First-principles data

| Formula | Symmetry | Case | Functional | Remark | Result |
|---|---|---|---|---|---|
| SrPtAuIn | R3m, #160 | - | DFT (PBEsol) | - | density of states within about 0.2 eV of the Fermi energy 0.430 states/eV per atom; avg. Fermi velocity v_F 7.428 10⁵ m/s; isotropic shear modulus μ (Hill approximation) 26.83 GPa; Hill-averaged Young's modulus 70.20 GPa; stiffness matrix element C11 138.5 GPa; stiffness matrix element C12 77.47 GPa |
| MgTiPtCu | F-43m | - | SOGGA11 | - | E_form -0.58 eV/atom |
| Sn8GeSi | I-4, #82 | - | DFT (PBEsol) | - | density of states within about 0.4 eV of the Fermi energy 0.068 states/eV per atom; isotropic shear modulus μ (Hill approximation) 26.05 GPa; Hill-averaged Young's modulus 65.92 GPa; stiffness matrix element C11 76.69 GPa; stiffness matrix element C12 28.97 GPa; stiffness matrix element C13 34.55 GPa |
| Nb5Ru | Cmmm | - | HISS | - | cell volume per atom 16.9 Å^3/atom |
| MgCdSSe | P3m1, #156 | - | HSE06 hybrid DFT | - | theoretical band gap 2.41 eV |
| MgBeSbH | P3m1 | - | r2SCAN meta-GGA | - | cell volume per atom 15.5 Å^3/atom |
| GeAs2Te4 | R-3m | - | r2SCAN+rVV10 | without LO-TO splitting | ω_max(Γ) 200 cm^-1 |
| SnGe3 | P3m1 | -3% uniaxial strain along [11-20], other dimensions held | MACE-MPA-0 (machine-learned potential) | - | elastic strain energy 7.885 meV atom⁻¹; longitudinal stress in uniaxial tension (+) or compression (−) -3.300 GPa |
| Zn3CdGa2P2N8 | P1 | - | HISS | - | theoretical smallest direct gap 4.120 eV; hole effective mass (harmonic mean over directions) 1.100 mₑ |
| CrMn2Pd | Fm-3m, #225 | - | AM05 | - | net spin moment 2.43 μ_B/atom |
| Sc2ZrAlN | P4/mmm, #123 | - | DFT (PBEsol) | - | electrical resistivity at 300 K 22.5 μΩ-cm |
| BeZn3S4 | R3m, #160 | under uniaxial strain of +0.8% in the [1-100] direction | PBE0 | - | theoretical band gap 4.48 eV |
| Ti2TaIr | P4_2/mmc, #131 | - | r2SCAN+rVV10+SOC | - | E_form -0.61 eV/atom |
| Sc2C | P-3m1 | +0.5% biaxial strain in the (0001) plane | MS-PBEl | - | cell volume per atom 18.7 Å^3/atom |
| Pb3Si5Ge8 | R3m | - | PET-OMAD-S (machine-learned potential) | - | frequency of the lowest Γ-point optical mode (negative values denote imaginary frequencies) 14.56 cm^-1 |
| CdB2O4 (cadmium metaborate) | Cccm, #66 | under uniaxial strain of +0.8% in the [100] direction | LMBJ | - | theoretical band gap 6.05 eV |
| Mn3FeRh2 | P4/mmm | - | DFT (PBEsol) | without LO-TO splitting | ω_max(Γ) 288 cm^-1 |
| In3AlSb2As2 | C2, #5 | at 1 GPa | SevenNet-l3i5 (machine-learned potential) | without LO-TO splitting | ω_max(Γ) 337 cm^-1 |
| HfTiO4 (hafnium titanate) | I4_1md, #109 | under uniaxial strain of +1.2% in the [001] direction | DFT (PBEsol) | - | frequency of the lowest Γ-point optical mode (negative values denote imaginary frequencies) 52.37 cm^-1 |
| CsNaPdO2 | C2/m, #12 | - | DFT (PBEsol) | - | E_form -1.01 eV/atom |
| Pd4Au | C2/m, #12 | - | EAM (force field) | - | isotropic shear modulus μ (Hill approximation) 42.34 GPa; Hill-averaged Young's modulus 118.0 GPa; Voigt-Reuss-Hill Poisson ratio ν_VRH 0.394; longitudinal wave velocity of the polycrystalline aggregate 4.209 km/s; speed of sound (shear waves, polycrystal) 1.763 km/s; Debye temperature (elastic) 239.8 K |
| ScO2 (scandium dioxide) | C2/m, #12 | uniaxially strained by +3% along [100], zero transverse strain | mBJ | - | theoretical smallest direct gap 4.801 eV |
| CaPtP | P63/mmc | - | r2SCAN meta-GGA | - | K_0 101 GPa |
| Hf3Zr3As3P2N | Cm, #8 | - | r2SCAN meta-GGA | - | ρ_calc 8.555 g cm⁻³; average nearest-neighbor distance 2.480 Å; unit-cell edge length a 6.288 Å; lattice constant b 10.89 Å; c 6.636 Å; ∠(a, c) of the conventional cell 108.5 deg |
| AuInAg2 | P4mm, #99 | - | DFT (PBEsol) | - | E_form -0.07 eV/atom |
| Ti2Mo2Ru | I4/mmm, #139 | - | HSEsol | - | theoretical band gap 0.00 eV |
| ZrNiCu | I4mm, #107 | - | MACE-MPA-0 (machine-learned potential) | - | frequency of the lowest Γ-point optical mode (negative values denote imaginary frequencies) 137.9 cm^-1 |
| WNi2 | P6/mmm, #191 | - | r2SCAN meta-GGA | - | density of states within about 0.2 eV of the Fermi energy 0.717 states/eV per atom; avg. Fermi velocity v_F 4.601 10⁵ m/s |
| CdHg2Zn2S5 | I-4m2, #119 | - | Stillinger-Weber (force field) | - | cell volume per atom 22.8 Å^3/atom |
| RbScO2 | P6_3/mmc, #194 | under uniaxial strain of +2% in the [1-100] direction | PET-OMAD-S (machine-learned potential) | without LO-TO splitting | ω_max(Γ) 586 cm^-1 |
| Cd3Hg2S3Se2 | R3m, #160 | - | HISS | - | theoretical band gap 1.15 eV |
| Al4N3P | P3m1, #156 | - | DFT (PBEsol) | - | E_form -1.01 eV/atom |